Simulation summary

With r²SCAN, we obtain for hexagonal HfNb<sub>2</sub>AlC<sub>2</sub> [P6<sub>3</sub>/mmc, hexagonal] a total magnetic moment per atom of 0.0 μ_B/atom.